{"compound": "amorphous InGaZnO4 of low density (5.53 g/cm³)", "system": "Ga atom (bonded to 4 O; 3.51 Å from the defect) at interstitial H (charge -1; as H on metal; nearest metals Zn at 1.6 Å, Ga at 2.0 Å, Zn at 3.0 Å, Zn at 3.1 Å and In at 3.2 Å)", "method": "r²SCAN", "remark": "such values missed their lab check; a learned potential made the glass; usually not the lowest form at this charge", "quadrupole coupling C_Q of ⁷¹Ga [MHz]": -15.7, "field-gradient asymmetry η": 0.73}